Calculated properties

With r2SCAN on r2SCAN+rVV10 geometries, we obtain for a surface Ir atom (bonded to 9 Ir, and to N of the adsorbate; 0.2 Å above the adsorbate-free surface's top heavy atom) beside intact adsorbed N2 on adsorbate-free Ir(111) (coverage 0.98 per nm²) a ground-state Bader charge of Ir of 0.16 e and a Q<sub>Bader</sub> of Ir (final state, incl. core-hole charge) of 0.01 e.